First-principles data

| compound | system | method | remark | result |
|---|---|---|---|---|
| hydroxylated (0001) surface of α-Al2O3 with a bridging OH density of 15.3 nm⁻² | F atom (bonded to Br; accepting 2 H bonds from O; one of 3 alike) of intact adsorbed BrF3, coverage 0.73 per nm² | r²SCAN ΔSCF on r²SCAN+rVV10 geometries | not checked against measurements; less sure, as electrons probably drifted into a level that the hole pulls down | F 1s CLS relative to gas-phase BrF3 (F bonded to Br, averaged over 3 atoms) -3.40 eV; ΔEFS(F 1s) relative to the mean over 3 F atoms bonded to Br in gaseous BrF3 -1.53 eV |
| (-111)-oriented monoclinic HfO2 with a hydroxylated surface holding 2.3 terminal OH, 2.3 bridged OH and 2.3 H2O per square nanometre | F atom (bonded to Hf of the surface; accepting an H bond from O) of reacted XeF2 (split into Xe (with no bond to the surface) and 2 × F (on Hf)), coverage 0.76 per nm² | PBEsol ΔSCF on r²SCAN+rVV10 geometries | not checked against measurements; other products may be lower | F 1s core-level shift (CLS) from the line of F bound to Xe in gas-phase XeF2 -2.95 eV |